At the r2SCAN on r2SCAN+rVV10 geometries level, a free-standing (101) slab of polar orthorhombic (Pca21) ZrO2 with 8 cation layers (c as the polar axis, uptake of 3 NH3 per surface in a 37 Å² cell) (remark: not checked against measurements; includes the effect of the field from its faces' net charge; it may have no barrier to the lower form; only metastable) shows a slab energy in excess of the bulk crystal and free NH3 at 0 K, divided by the total area of both surfaces of 0.624 J m⁻², an energy above the monoclinic bulk (space group P21/c), with NH3 referenced to the free molecule at 0 K of 230.4 meV per cation and an average adsorption energy E_ads per NH3 molecule, referenced to the clean slab (negative if favourable) of -0.986 eV.
According to r2SCAN on r2SCAN+rVV10 geometries, a surface Ru atom (bonded to 9 Ru, and to O of the adsorbate; level with the adsorbate-free surface's top heavy atom) beside intact adsorbed SiMe3(OH) on clean Ru(0001) (surface concentration Γ = 0.99 nm⁻²) has a ground-state QTAIM charge of Ru of 0.12 e and a Ru Bader charge (core-hole state, incl. hole charge) of -0.16 e.
At the r2SCAN-D4//ωB97X-D3(BJ) level, the dipolar dissociation (DD) channel e⁻ + (COF)2 → O⁻ + [CFCFO]⁺ + e⁻ (gas phase) (parent molecule: oxalyl fluoride) (remark: not checked against measurements) shows a reaction threshold energy from thermochemistry at 0 K of 16.37 eV.
At the ωB97M(2)//PBE0-D3(BJ) level, the gas-phase reaction SiH4 → SiH2 + H2 shows a ΔH_rxn at 298 K of 240.9 kJ/mol.
According to ωB97X-D3(BJ), gaseous CrO2Cl (name: chlorodioxochromium) has a harmonic frequency 1 of 6 (lowest to highest) of 54 cm⁻¹, a harmonic frequency 2 of 6 (lowest to highest) of 187 cm⁻¹, a harmonic frequency 3 of 6 (lowest to highest) of 339 cm⁻¹, a harmonic frequency 4 of 6 (lowest to highest) of 512 cm⁻¹, a harmonic frequency 5 of 6 (lowest to highest) of 1093 cm⁻¹ and a harmonic frequency 6 of 6 (lowest to highest) of 1104 cm⁻¹.
At the r²SCAN level, a Zn atom (bonded to 5 O at 1.97 to 2.09 Å) in non-crystalline In–Ga–Zn oxide with [In]:[Ga]:[Zn] = 2:1:1 (pristine, quenched model 4) (remark: such values missed their lab check; a learned potential made the glass) shows a zinc-67 quadrupolar coupling C_Q of 21.5 MHz and a η (EFG) of 0.46.
At the optB88-vdW//r2SCAN+rVV10 level, RuO4 adsorbed on a full inhibitor layer of benzotriazole (bound by benzotriazole → C6H4N3* + ½ H2; 5.0 per nm²), less one molecule per cell, on clean TiN(100) surface (1.78 nm² supercell) (remark: not checked against measurements; it binds more strongly between the inhibitors; the adsorbed precursor is ionized, so this holds only at about one per cell) shows an adsorption energy for molecular (undissociated) adsorption, negative if favourable of -0.71 eV.
According to harmonic transition-state theory on r2SCAN+rVV10//rev-vdW-DF2, the reaction Mo((CH3)3CN)(N(CH3)2)* → Mo((CH3)3CN)* + N(CH3)2* on Mo(321) (remark: the same calculation in rev-vdW-DF2 missed its lab check on barriers) has a log10 of the reverse rate constant in s⁻¹ at 300 °C, per site at unit coverages of 2.2.
According to BEEF-vdW on rev-vdW-DF2 geometries, an ordered monolayer of the thiol C10H5F17S (R-SH → RS* + ½ H2, R = 1H,1H,2H,2H-perfluorodecyl) on clean Cu(111) (remark: not checked against measurements; without the metal adatoms that real thiolates bind; a small difference, which magnifies errors) has a reaction energy ΔEr per molecule inserted into the monolayer (from 2.60 to 3.04 molecules/nm², negative if downhill) of -3.4 eV and a reaction energy ΔEr per molecule inserted into the monolayer (from 3.04 to 3.64 molecules/nm², negative if downhill) of -1.6 eV.
At the r2SCAN ΔSCF level, an O atom (neighbours Ga at 1.91 Å (which has 4 O), Zn at 1.94 Å (3 O), Zn at 2.02 Å (3 O), Zn at 2.21 Å (6 O); 3.03 Å from the defect) at an O vacancy (charge 0; the missing O was bonded to 1 In, 1 Ga and 2 Zn; nearest metals Ga at 1.5 Å, In at 1.9 Å, Zn at 2.2 Å, Zn at 2.5 Å and In at 3.5 Å) in a-InGaZnO4 (cooling rate 270 K/ps) (remark: not checked against measurements; a learned potential made the glass) shows a core-electron binding energy shift ΔCEBE of O 1s from the O mean in the defect-free film of 0.53 eV.
At the rev-vdW-DF2 level, substitutional Ti at the Si site 0.6 Å below the Co/Si-terminated CoSi(100) surface shows a Ti z-coordinate relative to the top atoms of the clean slab (positive towards vacuum) of -0.56 angstrom, a Ti off-centering distance of 0.08 angstrom, a distance between Ti and the closest Co atom of 2.31 angstrom, a distance between Ti and the closest Si atom of 2.69 angstrom, a net Bader charge of Ti of 1.21 e and a maximum displacement of the host atoms of 0.11 angstrom.
At the ωB97M-V//PBE0-D3(BJ) level, the gas-phase reaction SiMe3(NC4H8) → SiMe2(NC4H8) + Me (NC4H8: pyrrolidino) shows a BDE at 298 K of 387.8 kJ/mol, a reaction Gibbs free energy at 298 K and 1 bar of 339 kJ/mol, a reaction Gibbs free energy at 500 K and 1 bar of 305 kJ/mol and a reaction Gibbs free energy at 700 K and 1 bar of 272 kJ/mol.
At the GGA-PBEsol level, W on Sc's site in L12 Al3Sc (Pm-3m) (remark: not checked against measurements) shows an isotropic elastic dipole (positive for lattice expansion) of -5.7 eV.
According to r²SCAN, an O atom (bonded to 1 Ga and 3 Zn; 3.68 Å from the defect) at interstitial H (charge -1; as a hydroxyl; nearest metals Zn at 2.4 Å, Zn at 2.4 Å, Zn at 2.4 Å, Ga at 2.9 Å and Zn at 2.9 Å) in a-GaZnO (Ga:Zn = 1:5) (remark: such values missed their lab check; a learned potential made the glass; metals trap two of the electrons, and in HSE06 such forms are almost never as stable as charge +1) has a ¹⁷O quadrupolar coupling constant C_Q of 3.36 MHz and a η (EFG) of 0.76.
At the binary-encounter-Bethe (BEB) theory on Hartree-Fock orbitals with an ωB97M-V threshold level, gaseous TaI (name: tantalum monoiodide) (remark: not checked against measurements; Hartree-Fock's electronic state may differ from DFT's; a ground state's spin is unsure) shows a total ionization cross section at an incident electron energy of 8 eV of 0.207 Å², a total ionization cross section at an incident electron energy of 10 eV of 0.938 Å², a total ionization cross section at an incident electron energy of 12 eV of 2.54 Å², a total ionization cross section at an incident electron energy of 15 eV of 5.01 Å², a total ionization cross section at an incident electron energy of 20 eV of 7.84 Å² and a total ionization cross section at an incident electron energy of 30 eV of 10.6 Å².
According to HSE06 on r2SCAN geometries, an In atom (bonded to 6 O at 2.11 to 2.35 Å) (the highest in coupling of 3 such) in non-crystalline In–Ga–Zn oxide with [In]:[Ga]:[Zn] = 5:1:3 (pristine, quenched model 1) (remark: such values missed their lab check, which had only other elements; a learned potential made the glass) has a ¹¹⁵In quadrupolar coupling constant C_Q of 230 MHz.